DFT results

compound & symmetry & system & method & remark & result \\
\hline
BiS2Tl & R-3m, no. 166 & under biaxial strain of +1.5% in the (0001) plane & PET-OMat-S (machine-learned potential) & - & strain energy 2.322 meV/atom; average in-plane normal stress (+ tensile, − compressive) 0.906 GPa \\
ordered Ge0.5Si2.5N4 & Pm, no. 6 & under biaxial strain of +1.5% in the (001) plane & GFN1-xTB (tight binding) & - & strain energy 5.113 meV/atom; average in-plane normal stress (+ tensile, − compressive) 4.662 GPa \\
hcp Tm & - & uniaxial [11-20] strain of -2% & PET-OMat-S (machine-learned potential) & - & strain energy 2.236 meV/atom; σ (uniaxial, tension positive) -1.209 GPa \\
ordered HgS0.5Se0.5 & P-4m2, no. 115 & under biaxial strain of -0.5% in the (001) plane & revPBE & doubtful: it includes the strain energy of another functional's geometry & strain energy 0.745 meV/atom \\